DFT results

clean TiN(100) surface, H2O adsorbed on a full inhibitor layer of 3-hexyne (bound by hexyne → C6H9* + ½ H2; 2.8 per nm²), A = 1.78 nm² per cell by r2SCAN+rVV10 → closest O···Ti contact, O of the molecule to Ti of the surface 2.18 angstrom, net Bader charge of the adsorbed molecule -0.03 e